First-principles data

scandium niobate (Pnc2), Mo replacing Nb (Mo(Nb)), site fraction 1/4 / PBEsol+SOC / net spin magnetic moment per cell 0.994 Bohr magnetons / largest on-site spin moment 0.730 Bohr magnetons / largest absolute orbital contribution to an atom's magnetic moment 0.055 Bohr magnetons
C4CoHgN4Se4 (I-4), B replacing C (B(C)), x_B = 25% / r2SCAN / net spin magnetic moment per cell 4 Bohr magnetons / largest on-site spin moment 2.631 Bohr magnetons
hexagonal zinc selenide, Ta replacing Zn (Ta(Zn)), x_Ta = 12.5% / r²SCAN+rVV10 / net spin magnetic moment per cell 2.969 Bohr magnetons / largest on-site spin moment 1.521 Bohr magnetons
fluorite calcium fluoride, Te replacing Ca (Te(Ca)), site fraction 1/8 / TASK / net spin magnetic moment per cell 2.005 Bohr magnetons / largest on-site spin moment 1.148 Bohr magnetons
ReO3-type tungsten trioxide, Pt replacing W (Pt(W)), x_Pt = 25% / PBEsol / net spin magnetic moment per cell 2 Bohr magnetons / largest on-site spin moment 0.464 Bohr magnetons
fergusonite lutetium niobate, Sr replacing Lu (Sr(Lu)), site fraction 1/4 / WC / net spin magnetic moment per cell 0.928 Bohr magnetons / largest on-site spin moment 0.096 Bohr magnetons
TaTe3 (P2_1/m), neutral Te vacancy defect (Vac(Te)) (site 5 of 6), periodic cell with 32 atoms / r²SCAN0 (remark: doubtful: the moment doesn't fit the electron count, so bands are partly filled on this k-mesh) / net spin magnetic moment per cell 1 Bohr magnetons / largest on-site spin moment 0.303 Bohr magnetons
Mo3S3Se2Te (P3m1), neutral Mo vacancy defect (Vac(Mo)) (next to 6 S), periodic cell with 36 atoms / rVV10 (remark: doubtful: the moment doesn't fit the electron count, so bands are partly filled on this k-mesh) / net spin magnetic moment per cell 1.731 Bohr magnetons / largest on-site spin moment 0.269 Bohr magnetons
IORb3 (Pm-3m), Se replacing I (Se(I)), site fraction 1/8 / r²SCAN+D4 / net spin magnetic moment per cell 1 Bohr magnetons / largest on-site spin moment 0.138 Bohr magnetons
CrSe4Te2W2 (P3m1), N replacing Se (N(Se)) (site 1 of 4), site fraction 1/16 / rVV10 (remark: doubtful) / net spin magnetic moment per cell 0.125 Bohr magnetons / largest on-site spin moment 1.616 Bohr magnetons
kesterite CZTS, Pt replacing Zn (Pt(Zn)), site fraction 1/4 / r2SCAN (remark: doubtful: the moment doesn't fit the electron count, so bands are partly filled on this k-mesh) / net spin magnetic moment per cell 0.603 Bohr magnetons / largest on-site spin moment 0.187 Bohr magnetons
BrCl2Cs3 (P-3m1), S replacing Br (S(Br)), site fraction 1/4 / r2SCAN / net spin magnetic moment per cell 1 Bohr magnetons
CrVO4-type indium phosphate (Cmcm), Ge replacing In (Ge(In)), site fraction 1/6 / r²SCAN+D3(BJ) / net spin magnetic moment per cell 1 Bohr magnetons / largest on-site spin moment 0.290 Bohr magnetons
zinc-blende indium nitride, Li replacing In (Li(In)), site fraction 1/27 / LDA (remark: doubtful) / net spin magnetic moment per cell 0.232 Bohr magnetons / largest on-site spin moment 0.037 Bohr magnetons
CdO4Zn3 (Pm), Cu replacing Cd (Cu(Cd)) (site 2 of 2), site fraction 1/4 / r2SCAN / net spin magnetic moment per cell 1 Bohr magnetons / largest on-site spin moment 0.654 Bohr magnetons
ILiNi2O6 (R3), neutral antisite Ni on the I sublattice (Ni(I)), periodic cell with 40 atoms / optB86b-vdW+U / net spin magnetic moment per cell 3 Bohr magnetons / largest on-site spin moment 1.792 Bohr magnetons